formula & symmetry & system & method & remark & result \\
\hline
ordered Cu2Sn0.5Ge0.5Te3 & #8 & - & DFT-HSE06 & doubtful: it includes the strain energy of another functional's geometry & formation enthalpy -0.22 eV atom⁻¹ \\
LaPTe & #62 & (010) slab, slab thickness = 4.0 Å & DFT-PBEsol & - & IP 5.07 eV \\
CuNiYLa & #216 & - & PET-OMat-S (machine-learned potential) & - & longitudinal wave velocity of the polycrystalline aggregate 3.816 km s⁻¹; polycrystalline shear wave velocity 1.837 km s⁻¹; Debye characteristic temperature from elastic data 220.3 K \\
antimony phosphide (SbP) & #2 & neutral O_i, supercell of 36 atoms & rVV10 & - & electronic DOS in a window of about ±0.4 eV centered on the Fermi energy 0.172 states/eV per atom \\
Mg2Si & Pnma & - & DFT-r2SCAN & - & electronic DOS in a window of about ±0.4 eV centered on the Fermi energy 0.169 states/eV per atom \\
Zn2BeTe2Se & #8 & - & DFT-r2SCAN & - & cell volume per atom 24.7 Å^3/atom \\
cristobalite-type germanium dioxide & #92 & (100) slab, slab thickness = 7.5 Å & r²SCAN+rVV10 & - & surface formation energy 0.68 J/m² \\
BiLa2Te & #166 & (11-20) slab, slab thickness = 6.9 Å & DFT-PBEsol & - & work function Φ 3.24 eV \\
Ir3MoZr4 & #139 & Ru_Ir (site 2 of 2), sublattice concentration 1/12 & DFT (LDA) & doubtful: it includes the strain energy of another functional's geometry & substitutional energy 0.39 eV \\
Sc4RuCo & I422 & neutral Co vacancy, 24-atom cell & DFT-r2SCAN & - & electronic DOS in a window of about ±0.4 eV centered on the Fermi energy 1.010 states/eV per atom \\
Sr2TeBr2 & R-3m & neutral Te-on-Br antisite, 35-atom cell & ωB97X & doubtful & calculated largest energy gap near the Fermi level 5.415 eV \\
Ga4Al4P5As3 & Pmm2 & neutral As interstitial, 32-atom cell, from the pure elements & DFT-PBEsol & doubtful: the cell, or its vacuum, may be too small for this result & formation enthalpy 2.99 eV \\
Co8WTa3 & #156 & Ti_Ta (next to 12 Co, 1 Ta and 3 W), sublattice concentration 1/9 & r²SCAN+SOC & - & electronic DOS in a window of about ±0.4 eV centered on the Fermi energy 1.367 states/eV per atom \\
Ga3NiY3Si2 & #157 & neutral V_Si, supercell of 27 atoms & DFT-HSE06 & - & electronic DOS in a window of about ±0.4 eV centered on the Fermi energy 0.335 states/eV per atom \\
Al5Ni3PtCo & #99 & Hg_Al (site 5 of 5), sublattice concentration 1/20 & DFT-r2SCAN & - & length of lattice vector a 2.866 Å; length of lattice vector c 15.05 Å; ⟨d⟩ from the doped site to its 8 NNs 2.616 Å; volume change per atom 1.455 % \\
InAuSc & #187 & (11-20) slab, slab thickness = 4.7 Å & HISS & doubtful: it includes the strain energy of another functional's geometry & surface formation energy 1.18 J/m² \\